Relaxed structures from a DFT study of a Si vacancy near the interface of Si3N4 on Si(111)

They can include metastable forms and reference structures, such as a clean host or a free molecule. Learned potentials proposed many of the starting structures, and made any amorphous part.

A periodic cell (H25N83Si171, charge -2), relaxed in r2SCAN:
279
Lattice="11.5491 0 0 0 13.3358 0 -0.9832 0.6514 26.3475" pbc="T T T"
Si 7.427 6.506 0.443
Si 1.613 3.393 0.491
Si 11.139 6.683 0.459
Si 3.612 6.93 0.554
Si 11.232 0.318 0.745
Si 5.274 3.602 0.702
Si 1.784 10.185 0.659
Si 5.685 10.209 0.712
Si 3.497 0.193 0.784
Si 9.321 10.246 0.929
Si 9.342 3.389 1.006
Si 7.497 0.193 1.153
Si 1.641 5.697 1.183
Si 11.315 9.004 1.276
Si 7.472 8.863 1.393
Si 5.439 5.769 1.522
Si 3.682 9.109 1.466
Si 1.579 12.402 1.511
Si 3.483 2.393 1.584
Si 7.257 2.486 1.621
Si 9.32 5.671 1.594
Si 5.471 12.412 1.552
Si 11.327 2.422 1.731
Si 9.437 12.429 1.817
Si 1.669 5.723 3.679
Si 11.321 9.046 3.732
Si 7.441 9.012 3.799
Si 3.631 9.1 3.839
Si 3.553 2.421 3.931
Si 9.351 5.743 3.94
Si 5.507 5.779 3.893
Si 1.63 12.43 3.89
Si 5.483 12.442 3.899
Si 11.308 2.416 4.044
Si 7.379 2.451 3.962
Si 9.423 12.422 4.097
Si 1.689 7.941 4.554
Si 9.39 7.984 4.629
Si 7.416 11.281 4.619
Si 5.477 1.317 4.735
Si 3.562 4.653 4.654
Si 7.413 4.661 4.734
Si 11.318 4.664 4.681
Si 5.515 7.988 4.691
Si 11.329 11.243 4.711
Si 3.571 11.325 4.667
Si 1.67 1.293 4.783
Si 9.328 1.34 4.769
Si 3.583 4.644 7.045
Si 1.688 7.956 6.95
Si 5.498 8.001 7.047
Si 9.367 7.987 6.992
Si 7.404 11.324 6.995
Si 3.586 11.375 7.032
Si 1.68 1.333 7.136
Si 5.501 1.336 7.088
Si 9.335 1.331 7.12
Si -0.247 4.655 7.055
Si 7.432 4.661 7.083
Si -0.239 11.318 7.051
Si 1.689 10.196 7.742
Si 9.341 10.219 7.735
Si -0.25 6.882 7.776
Si 3.59 6.851 7.834
Si 7.425 6.893 7.808
Si 5.487 10.236 7.824
Si -0.265 0.227 7.873
Si 3.605 0.248 7.94
Si 7.399 0.201 7.891
Si 9.356 3.55 7.893
Si 1.662 3.564 7.922
Si 5.519 3.552 7.899
Si -0.238 6.879 10.119
Si 1.692 10.245 10.063
Si 9.333 10.235 10.061
Si -0.251 0.274 10.246
Si 3.601 6.809 10.205
Si 7.398 6.887 10.154
Si 5.474 10.253 10.186
Si 3.624 0.369 10.32
Si 9.352 3.528 10.274
Si 1.688 3.6 10.313
Si 5.541 3.557 10.286
Si 7.393 13.54 10.288
Si -0.263 9.14 10.724
Si 3.549 9.059 10.843
Si 9.343 5.802 10.88
Si 7.422 9.118 10.866
Si 9.367 12.42 10.903
Si 1.716 12.471 10.896
Si -0.258 2.503 11.148
Si 1.639 5.83 11.093
Si 5.549 5.76 11.122
Si 5.445 12.439 11.13
Si 7.441 2.404 11.188
Si 3.626 2.617 11.259
Si -0.287 9.142 13.01
Si 9.323 5.851 13.2
Si 3.434 9.044 13.152
Si 7.304 9.054 13.188
Si 9.361 12.347 13.227
Si 1.705 12.583 13.22
Si 5.423 5.452 13.529
Si 1.87 5.728 13.46
Si -0.267 2.611 13.574
Si 5.358 12.416 13.551
Si 7.508 2.31 13.67
Si 3.779 3.187 13.814
Si 9.335 8.103 13.867
Si -0.166 11.323 13.871
Si 1.809 1.558 14.027
Si 5.332 7.93 13.984
Si 1.482 8.007 14.029
Si 7.384 11.262 14.015
Si -0.245 5.109 14.135
Si 3.377 11.147 14.152
Si 9.572 1.079 14.288
Si 7.601 4.666 14.304
Si 5.277 1.333 14.364
H 7.571 11.065 15.489
N 3.536 3.561 15.551
N 9.665 8.256 15.592
N 5.342 8.62 15.593
N 0.161 11.224 15.619
N 1.917 1.305 15.757
H 7.13 2.037 15.785
N -0.566 5.885 15.799
N 1.025 8.42 15.781
N 3.001 10.453 15.806
N 9.87 13.575 15.86
N 8.068 4.8 16.021
H 9.39 9.161 15.967
N 4.785 1.08 16.131
H 6.096 8.268 16.18
H 1.51 0.532 16.271
Si -0.438 7.614 16.285
Si 1.329 10.088 16.297
Si 3.313 2.032 16.361
H -0.335 3.132 16.582
Si 9.704 4.998 16.589
Si 4.298 9.546 16.589
Si -0.574 12.384 16.655
N 7.182 2.18 16.797
N 10.257 3.372 16.811
Si 3.988 4.251 17.102
Si 7.089 3.887 17.208
Si 8.781 13.339 17.187
N 7.074 12.969 17.294
Si 5.965 1.09 17.382
N 5.582 4.502 17.419
H 3.236 7.609 17.461
H 8.171 7.811 17.529
H 1.994 5.436 17.552
H 3.521 12.393 17.57
N 5.234 10.53 17.656
N 9.681 11.879 17.656
N 3.652 8.487 17.767
N 0.649 13.009 17.756
N 3.213 2.788 17.886
N 2.94 5.432 17.919
N 10.832 8.132 18.043
N 1 10.368 18.016
Si 6.626 11.464 18.029
N 9.581 5.769 18.14
H 0.407 0.573 18.157
Si 9.633 2.698 18.241
N 9.4 1.021 18.426
Si 9.277 7.393 18.38
N 7.865 10.327 18.53
N 3.229 12.121 18.506
N 8.153 3.58 18.615
Si 1.562 11.898 18.709
H 10.217 5.386 18.831
N 5.147 1.397 19.032
Si 0.09 9.307 19.025
H 0.149 3.512 19.101
Si 9.258 11.19 19.126
Si 4.462 11.11 19.15
Si 4.441 8.34 19.262
Si 3.767 2.511 19.433
N -0.6 2.893 19.386
N 6.135 8.087 19.356
N 5.889 12.022 19.481
H 7.349 1.05 19.553
Si 3.083 5.517 19.636
Si 7.357 9.221 19.672
Si 8.712 0.644 19.93
H 1.625 1.759 19.919
N 8.48 7.741 19.986
N 10.356 10.134 20.005
Si 7.783 4.151 20.143
N 3.704 7.064 20.076
N 4.061 4.123 20.232
N 4.133 9.767 20.245
Si 5.588 13.541 20.173
N 6.593 5.386 20.259
N 1.186 8.955 20.348
N 8.608 12.303 20.307
N 1.524 11.925 20.448
N 2.446 1.923 20.499
N 1.522 6.055 20.474
Si 6.832 6.981 20.45
Si 2.213 7.63 20.785
H 9.09 7.838 20.804
N 9.27 4.492 20.927
Si 10.377 3.143 20.956
N 9.19 1.794 21.148
N 6.772 3.212 21.218
Si 5.495 4.38 21.192
N 7.213 9.906 21.211
N 4.383 12.929 21.283
Si 1.373 10.444 21.364
N 6.588 0.62 21.572
Si 2.781 12.467 21.627
Si 7.75 11.526 21.704
N 0.318 3.881 21.763
Si 10.221 10.081 21.775
Si 0.664 5.54 21.856
Si 7.622 1.94 21.958
Si 3.783 9.6 22.011
N 6.531 7.325 22.126
Si 2.084 1.909 22.206
N 2.759 8.194 22.337
N 2.754 10.882 22.337
Si 9.429 5.011 22.513
N -0.835 6.183 22.499
Si 6.614 8.945 22.538
N 0.159 10.41 22.513
N 9.128 11.145 22.598
Si 5.505 13.114 22.58
N 9.616 8.673 22.747
N 5.182 4.963 22.847
N 2.432 13.629 22.788
H 2.617 5.462 23.038
N 6.541 11.86 23.01
N 5.088 9.516 23.057
N 0.613 1.903 23.194
N 3.345 2.659 23.241
N 1.694 5.85 23.239
N 8.056 5.487 23.313
N 9.961 3.618 23.428
Si 6.455 6.086 23.371
Si 0.106 3.51 23.477
Si 10.494 7.451 23.632
N 7.824 1.896 23.66
Si 1.988 7.511 23.742
Si 8.914 9.896 23.784
Si 3.31 1.048 24.036
Si 4.393 3.833 23.989
N 4.98 13.89 24.021
N 0.442 8.18 24.111
N 7.296 9.503 24.078
Si 5.949 10.623 24.066
Si 0.206 9.921 24.171
Si 6.371 1.523 24.557
Si 9.128 2.667 24.593
Si 0.599 1.706 24.905
N 5.611 2.98 24.863
H 3.923 7.906 24.949
N 10.184 10.136 24.897
Si 8.353 5.692 24.995
H 2.047 11.152 24.974
N 6.727 6.438 25.14
N 9.688 6.862 25.117
N 0.648 3.484 25.158
H 6.29 3.658 25.207
N 2.962 7.644 25.152
H 4.961 12.237 25.204
H 3.314 5.516 25.308
N 1.138 10.815 25.266
H 10.143 11.057 25.315
N 2.174 0.987 25.392
N 10.359 1.468 25.361
N 3.866 4.67 25.38
N 5.058 11.233 25.368
N 8.531 4.03 25.602
H 7.693 13.342 25.614
H 8.156 11.285 25.836
N 7.087 0.777 25.868

A periodic cell (H25N83Si171, charge -2), relaxed in r2SCAN:
279
Lattice="11.5491 0 0 0 13.3358 0 -0.9832 0.6514 26.3475" pbc="T T T"
Si 7.424 6.5 0.444
Si 1.61 3.387 0.493
Si 11.14 6.676 0.452
Si 3.609 6.918 0.553
Si 11.229 0.306 0.718
Si 5.273 3.591 0.689
Si 1.787 10.169 0.672
Si 5.677 10.202 0.718
Si 3.492 0.185 0.774
Si 9.31 10.216 0.939
Si 9.337 3.385 0.994
Si 7.496 0.177 1.134
Si 1.638 5.682 1.182
Si 11.312 8.978 1.269
Si 7.452 8.84 1.403
Si 5.436 5.752 1.517
Si 3.68 9.085 1.477
Si 1.574 12.384 1.489
Si 3.483 2.38 1.576
Si 7.252 2.466 1.601
Si 9.317 5.66 1.587
Si 5.466 12.399 1.553
Si 11.316 2.401 1.715
Si 9.431 12.405 1.8
Si 1.657 5.662 3.671
Si 11.302 8.966 3.717
Si 7.404 8.945 3.816
Si 3.613 9.032 3.843
Si 3.546 2.363 3.92
Si 7.366 2.39 3.941
Si 5.494 5.722 3.883
Si 9.334 5.684 3.93
Si 1.617 12.357 3.862
Si 5.469 12.381 3.899
Si 11.291 2.348 4.027
Si 9.405 12.351 4.084
Si 3.554 4.594 4.641
Si 1.672 7.868 4.556
Si 9.363 7.919 4.623
Si 7.396 11.21 4.628
Si 1.659 1.213 4.736
Si 5.468 1.255 4.724
Si 9.31 1.269 4.748
Si 7.396 4.595 4.715
Si 11.3 4.597 4.661
Si 5.475 7.911 4.724
Si 11.313 11.156 4.672
Si 3.554 11.254 4.658
Si 3.571 4.548 7.028
Si 11.277 4.558 7.03
Si 1.662 7.847 6.955
Si 9.322 7.891 6.98
Si -0.258 11.179 7.005
Si 7.377 11.214 7.011
Si 3.566 11.266 7.024
Si 1.664 1.201 7.074
Si 5.491 1.244 7.075
Si 9.314 1.229 7.094
Si 7.409 4.567 7.061
Si 5.427 7.88 7.093
Si 11.258 6.787 7.75
Si 1.671 10.081 7.742
Si 9.322 10.11 7.742
Si 1.651 3.43 7.817
Si 7.381 6.792 7.797
Si 5.45 10.119 7.846
Si -0.285 13.414 7.777
Si 5.505 3.456 7.889
Si 9.33 3.451 7.864
Si 3.508 6.712 7.927
Si 7.383 13.434 7.881
Si 3.595 13.477 7.904
Si -0.334 6.75 10.085
Si 7.321 6.769 10.136
Si 1.669 10.096 10.069
Si 9.319 10.085 10.075
Si -0.273 13.382 10.119
Si 1.668 3.373 10.168
Si 9.338 3.416 10.238
Si 5.42 10.096 10.215
Si 5.535 3.446 10.277
Si 7.382 13.414 10.276
Si 3.619 13.567 10.277
Si 3.439 6.609 10.355
Si -0.273 8.999 10.776
Si -0.266 2.244 10.921
Si 9.26 5.699 10.877
Si 3.48 8.889 10.919
Si 7.391 8.989 10.862
Si 1.712 12.332 10.851
Si 9.35 12.275 10.889
Si 1.369 5.488 11.107
Si 5.493 5.647 11.135
Si 5.431 12.307 11.113
Si 7.44 2.288 11.17
Si 3.618 2.477 11.201
Si -0.232 9.076 13.073
Si 0.181 4.819 13.216
Si 9.523 5.765 13.187
Si 3.388 8.858 13.241
Si 7.346 8.956 13.183
Si 9.399 12.294 13.22
Si 1.763 12.476 13.173
Si -0.114 2.4 13.26
Si 5.524 5.429 13.532
Si 5.387 12.296 13.53
Si 7.57 2.255 13.651
Si 3.885 3.012 13.781
Si 9.389 8.042 13.901
Si -0.127 11.302 13.892
Si 1.927 1.43 13.965
Si 5.373 7.886 14.028
Si 7.432 11.179 14.001
Si 3.394 11.033 14.136
Si 9.627 1.059 14.23
Si 7.735 4.62 14.283
Si 1.422 7.908 14.292
Si 5.364 1.215 14.364
Si 1.084 5.715 15.157
N 3.627 3.507 15.485
H 7.59 11.012 15.483
N 9.584 8.38 15.623
N 5.371 8.633 15.617
N 0.224 11.363 15.637
N 1.973 1.267 15.704
H 7.141 2.069 15.762
N 3.034 10.499 15.832
N 9.905 13.652 15.845
N 0.949 8.626 15.913
H 9.169 9.26 15.917
N 8.151 4.84 15.995
N -0.505 6.188 15.993
N 4.838 1.05 16.123
H 6.139 8.32 16.209
H 1.532 0.54 16.255
Si 3.359 2.011 16.33
Si -0.522 7.874 16.416
Si 1.355 10.232 16.363
H -0.211 3.318 16.616
Si 9.782 5.153 16.599
Si 4.326 9.581 16.604
Si -0.542 12.487 16.677
N 7.236 2.205 16.773
N 10.364 3.529 16.812
Si 4.037 4.252 17.052
Si 7.156 3.925 17.174
Si 8.805 13.427 17.174
N 7.111 13.012 17.302
Si 6.009 1.125 17.382
N 5.634 4.504 17.359
H 2.147 5.609 17.422
H 3.265 7.654 17.464
H 8.13 7.909 17.587
H 3.537 12.464 17.589
N 5.259 10.575 17.665
N 9.705 11.964 17.662
N 3.254 2.792 17.842
N 3.662 8.536 17.78
N 0.67 13.12 17.794
N 3.027 5.438 17.912
Si 6.651 11.513 18.038
N 10.748 8.309 18.128
N 0.999 10.492 18.07
H 0.442 0.697 18.172
Si 9.703 2.791 18.21
N 9.521 5.87 18.177
N 9.441 1.111 18.404
Si 9.236 7.491 18.435
N 3.247 12.186 18.523
N 8.199 3.632 18.591
N 7.894 10.389 18.551
Si 1.575 12.006 18.752
H 10.131 5.472 18.884
N 5.18 1.442 19.025
H 0.184 3.608 19.117
Si 0.084 9.43 19.079
Si 9.276 11.277 19.137
Si 4.477 11.162 19.154
Si 4.451 8.392 19.275
Si 3.791 2.551 19.407
N -0.551 2.959 19.376
N 6.144 8.155 19.378
H 7.384 1.14 19.55
N 5.906 12.072 19.483
Si 3.11 5.561 19.616
Si 7.363 9.295 19.699
Si 8.747 0.724 19.909
H 1.64 1.825 19.906
N 8.474 7.819 20.039
Si 7.81 4.206 20.117
N 3.712 7.114 20.08
N 10.375 10.257 20.054
N 4.09 4.162 20.21
Si 5.603 13.588 20.175
N 6.616 5.441 20.251
N 4.14 9.822 20.252
N 8.622 12.387 20.313
N 1.194 9.024 20.371
N 2.467 1.973 20.481
N 1.531 6.108 20.46
Si 6.84 7.04 20.464
N 1.541 11.998 20.483
Si 2.218 7.681 20.784
Si 10.403 3.196 20.942
N 9.291 4.542 20.913
H 9.085 7.919 20.857
N 9.224 1.851 21.144
N 6.8 3.257 21.192
Si 5.519 4.421 21.175
N 7.223 9.982 21.233
N 4.401 12.981 21.287
Si 1.386 10.509 21.391
N 6.611 0.662 21.569
Si 2.804 12.517 21.642
Si 7.762 11.608 21.719
N 0.33 3.934 21.757
Si 0.668 5.594 21.839
Si 10.233 10.173 21.806
Si 7.647 1.988 21.944
Si 3.793 9.645 22.019
N 6.538 7.378 22.139
Si 2.106 1.955 22.191
N 2.768 8.238 22.343
N 2.775 10.933 22.355
Si 9.442 5.056 22.501
N -0.834 6.241 22.48
Si 6.628 9 22.549
N 0.174 10.48 22.543
N 9.133 11.224 22.629
Si 5.519 13.168 22.584
N 5.197 5 22.832
N 9.626 8.745 22.759
N 2.449 13.681 22.787
H 2.612 5.493 23.034
N 6.549 11.919 23.032
N 5.098 9.564 23.062
N 0.63 1.95 23.175
N 3.359 2.704 23.231
N 1.692 5.888 23.231
N 8.063 5.518 23.3
N 9.979 3.671 23.428
Si 6.464 6.124 23.365
Si 0.125 3.556 23.47
N 7.843 1.935 23.648
Si 10.496 7.499 23.624
Si 1.992 7.546 23.741
Si 8.919 9.96 23.804
N 4.989 0.606 24.022
Si 3.322 1.098 24.034
Si 4.412 3.87 23.974
N 0.446 8.217 24.111
N 7.303 9.554 24.091
Si 5.952 10.671 24.075
Si 0.217 9.956 24.186
Si 6.39 1.564 24.549
Si 9.148 2.7 24.577
N 5.64 3.028 24.849
Si 0.608 1.733 24.884
N 10.197 10.187 24.914
Si 8.361 5.713 24.983
H 3.928 7.899 24.958
H 2.079 11.146 25.006
N 6.733 6.455 25.135
N 9.692 6.884 25.105
N 0.655 3.506 25.155
H 6.323 3.708 25.18
N 2.962 7.655 25.154
H 4.949 12.264 25.233
N 10.371 1.484 25.339
H 3.281 5.506 25.311
N 1.163 10.818 25.288
H 10.166 11.106 25.337
N 2.179 1.013 25.383
N 3.868 4.683 25.372
N 5.052 11.258 25.38
N 8.537 4.05 25.593
H 7.681 13.342 25.581
H 8.13 11.248 25.848
N 7.097 0.788 25.851

A periodic cell (H25N83Si171, charge -1, net moment 1 μB), relaxed in r2SCAN:
279
Lattice="11.5491 0 0 0 13.3358 0 -0.9832 0.6514 26.3475" pbc="T T T"
Si 7.425 6.502 0.446
Si 1.612 3.39 0.491
Si 11.142 6.678 0.453
Si 3.611 6.92 0.554
Si 11.23 0.308 0.716
Si 5.275 3.592 0.689
Si 1.79 10.171 0.675
Si 5.68 10.205 0.719
Si 3.493 0.188 0.773
Si 9.312 10.217 0.939
Si 9.34 3.386 0.992
Si 7.497 0.178 1.135
Si 1.64 5.684 1.181
Si 11.314 8.979 1.266
Si 7.455 8.841 1.403
Si 5.438 5.753 1.517
Si 3.683 9.087 1.477
Si 1.575 12.386 1.489
Si 3.484 2.382 1.574
Si 7.254 2.468 1.599
Si 9.319 5.66 1.587
Si 5.467 12.401 1.554
Si 11.318 2.403 1.713
Si 9.433 12.406 1.798
Si 1.66 5.662 3.669
Si 11.305 8.965 3.714
Si 7.407 8.946 3.815
Si 3.616 9.034 3.844
Si 3.548 2.363 3.919
Si 7.368 2.389 3.939
Si 5.495 5.722 3.883
Si 9.336 5.682 3.929
Si 1.619 12.357 3.861
Si 5.471 12.382 3.9
Si 11.293 2.347 4.025
Si 9.408 12.35 4.082
Si 3.556 4.594 4.638
Si 1.675 7.868 4.552
Si 9.366 7.918 4.619
Si 7.399 11.21 4.626
Si 1.662 1.213 4.734
Si 5.47 1.256 4.723
Si 9.311 1.268 4.743
Si 7.396 4.594 4.714
Si 11.303 4.596 4.657
Si 5.477 7.911 4.721
Si 11.316 11.154 4.667
Si 3.557 11.256 4.66
Si 3.573 4.547 7.025
Si 11.278 4.556 7.025
Si 1.665 7.848 6.951
Si 9.323 7.891 6.977
Si -0.255 11.175 6.999
Si 7.38 11.213 7.009
Si 3.57 11.268 7.027
Si 1.667 1.199 7.072
Si 5.494 1.244 7.075
Si 9.315 1.225 7.088
Si 7.408 4.565 7.059
Si 5.428 7.881 7.09
Si -0.288 6.786 7.741
Si 1.675 10.08 7.739
Si 9.325 10.108 7.738
Si 1.653 3.429 7.81
Si 7.382 6.791 7.791
Si 5.454 10.12 7.845
Si -0.283 13.409 7.767
Si 9.331 3.447 7.856
Si 5.505 3.455 7.889
Si 3.51 6.711 7.922
Si 7.385 13.433 7.879
Si 3.597 13.481 7.908
Si -0.338 6.752 10.075
Si 7.311 6.773 10.128
Si 1.674 10.096 10.065
Si 9.318 10.083 10.072
Si -0.274 13.366 10.107
Si 1.664 3.363 10.162
Si 9.335 3.407 10.228
Si 5.427 10.098 10.215
Si 5.537 3.449 10.279
Si 7.383 13.412 10.275
Si 3.621 13.567 10.286
Si 3.449 6.609 10.352
Si 9.251 5.696 10.848
Si -0.27 9.001 10.768
Si -0.271 2.225 10.902
Si 3.486 8.89 10.912
Si 7.396 8.987 10.867
Si 1.714 12.329 10.851
Si 9.349 12.272 10.888
Si 1.368 5.486 11.082
Si 5.497 5.647 11.142
Si 5.435 12.307 11.12
Si 7.439 2.286 11.171
Si 3.617 2.485 11.206
Si 0.122 4.715 13.121
Si -0.244 9.079 13.068
Si -0.123 2.324 13.245
Si 9.5 5.747 13.156
Si 3.436 8.879 13.234
Si 7.36 8.948 13.191
Si 9.399 12.279 13.218
Si 1.767 12.458 13.172
Si 5.528 5.433 13.541
Si 5.4 12.301 13.537
Si 7.567 2.252 13.652
Si 3.864 2.998 13.771
Si 9.403 8.016 13.902
Si -0.123 11.301 13.907
Si 1.926 1.398 13.974
Si 5.396 7.877 14.043
Si 7.441 11.17 14.015
Si 3.41 11.045 14.147
Si 9.609 1.038 14.24
Si 7.736 4.613 14.286
Si 1.457 8.008 14.295
Si 5.362 1.224 14.372
Si 0.953 5.802 14.94
N 3.555 3.531 15.47
H 7.609 11.005 15.496
N 9.619 8.316 15.629
N 5.373 8.619 15.632
N 0.227 11.362 15.649
N 1.957 1.26 15.714
H 7.13 2.088 15.766
N 3.043 10.505 15.835
N 0.979 8.631 15.93
H 9.162 9.165 15.948
N 9.902 13.648 15.852
N 8.169 4.852 15.994
N -0.424 6.158 16.016
N 4.828 1.082 16.122
H 6.113 8.276 16.244
H 1.525 0.534 16.275
Si 3.337 2.025 16.329
Si -0.482 7.867 16.443
Si 1.37 10.249 16.383
H -0.219 3.263 16.618
Si 9.8 5.131 16.607
Si 4.333 9.583 16.614
Si -0.543 12.486 16.69
N 7.222 2.227 16.776
N 10.365 3.507 16.812
Si 4.02 4.268 17.038
Si 7.147 3.945 17.172
Si 8.8 13.421 17.18
N 5.62 4.537 17.316
N 7.102 13.021 17.292
Si 6.001 1.14 17.386
H 2.049 5.516 17.515
H 3.265 7.657 17.479
H 8.148 7.902 17.585
H 3.537 12.472 17.594
N 5.259 10.581 17.669
N 9.702 11.963 17.669
N 3.248 2.814 17.837
N 3.661 8.542 17.786
N 0.665 13.124 17.806
N 2.991 5.459 17.891
Si 6.65 11.521 18.04
N 10.767 8.305 18.135
N 1.004 10.5 18.08
H 0.42 0.695 18.191
Si 9.688 2.788 18.219
N 9.565 5.874 18.166
N 9.425 1.111 18.407
Si 9.249 7.488 18.442
N 3.247 12.193 18.528
N 8.192 3.653 18.588
N 7.893 10.393 18.551
Si 1.577 12.015 18.765
H 10.143 5.462 18.892
N 5.171 1.452 19.022
H 0.176 3.6 19.124
Si 0.092 9.437 19.093
Si 9.274 11.278 19.147
Si 4.478 11.171 19.162
Si 4.455 8.401 19.28
Si 3.784 2.562 19.406
N -0.565 2.959 19.381
N 6.148 8.158 19.375
H 7.372 1.134 19.546
N 5.907 12.084 19.481
Si 3.106 5.569 19.614
Si 7.364 9.298 19.701
Si 8.735 0.725 19.917
H 1.643 1.804 19.908
N 8.48 7.816 20.037
Si 7.805 4.213 20.123
N 3.715 7.116 20.073
N 10.375 10.256 20.056
N 4.088 4.173 20.198
N 6.61 5.447 20.243
Si 5.599 13.599 20.176
N 4.144 9.829 20.257
N 8.619 12.388 20.32
N 1.199 9.028 20.376
N 2.466 1.984 20.479
N 1.533 6.112 20.454
Si 6.838 7.043 20.466
N 1.541 12.002 20.491
Si 2.223 7.684 20.787
N 9.289 4.551 20.91
H 9.087 7.916 20.859
Si 10.397 3.199 20.951
N 9.212 1.857 21.142
N 6.795 3.265 21.192
Si 5.514 4.431 21.175
N 7.227 9.982 21.235
N 4.4 12.979 21.285
Si 1.39 10.512 21.401
N 6.601 0.676 21.569
Si 2.805 12.519 21.649
Si 7.766 11.604 21.727
N 0.331 3.937 21.753
Si 0.669 5.595 21.838
Si 10.235 10.171 21.813
Si 7.639 1.996 21.949
Si 3.797 9.648 22.026
N 6.539 7.38 22.138
Si 2.106 1.961 22.192
N 2.775 8.238 22.343
N 2.778 10.935 22.361
Si 9.441 5.062 22.501
N -0.832 6.243 22.48
N 0.176 10.479 22.548
Si 6.631 9.001 22.554
N 9.137 11.223 22.634
Si 5.518 13.171 22.584
N 5.194 5.006 22.831
N 9.627 8.744 22.761
N 2.449 13.688 22.786
H 2.616 5.495 23.028
N 6.551 11.923 23.03
N 5.103 9.567 23.065
N 0.63 1.954 23.173
N 3.36 2.709 23.229
N 1.696 5.891 23.225
N 8.063 5.522 23.301
N 9.977 3.667 23.416
Si 6.464 6.127 23.368
Si 0.124 3.56 23.468
N 7.84 1.938 23.65
Si 10.499 7.5 23.627
Si 1.996 7.546 23.742
Si 8.923 9.959 23.81
N 4.988 0.608 24.022
Si 3.321 1.103 24.035
Si 4.411 3.874 23.976
N 0.45 8.217 24.112
N 7.306 9.556 24.093
Si 5.956 10.675 24.077
Si 0.221 9.955 24.192
Si 6.388 1.566 24.552
Si 9.148 2.701 24.575
N 5.639 3.031 24.848
Si 0.607 1.736 24.883
N 10.2 10.185 24.919
Si 8.363 5.715 24.984
H 3.932 7.899 24.96
H 2.082 11.149 25.009
N 6.734 6.457 25.136
N 9.694 6.885 25.106
N 0.652 3.511 25.152
H 6.321 3.711 25.181
N 2.965 7.656 25.155
H 4.951 12.268 25.235
N 10.372 1.486 25.338
H 3.282 5.51 25.313
N 1.168 10.819 25.291
H 10.17 11.107 25.338
N 2.178 1.018 25.382
N 3.867 4.686 25.373
N 5.056 11.262 25.382
N 8.542 4.052 25.591
H 7.68 13.343 25.58
H 8.132 11.249 25.848
N 7.096 0.789 25.852
